Simulation summary

We ran r²SCAN on niobium (Nb) (space group Im-3m) (in shear on (110) along [001], other stresses relaxed) (remark: the structure may change to another form before the highest stress) and found that its Nb–Nb distance for the most elongated Nb–Nb neighbor pair under 3% shear strain is 2.887 Å, its Nb–Nb distance for the most elongated Nb–Nb neighbor pair under 3.5% shear strain is 2.889 Å, its Nb–Nb distance for the most elongated Nb–Nb neighbor pair under 7% shear strain is 2.935 Å, its Nb–Nb distance for the most elongated Nb–Nb neighbor pair under 10.5% shear strain is 2.994 Å, its Nb–Nb distance for the most elongated Nb–Nb neighbor pair under 14% shear strain is 3.062 Å and its Nb–Nb distance for the most elongated Nb–Nb neighbor pair under 17.5% shear strain is 3.133 Å.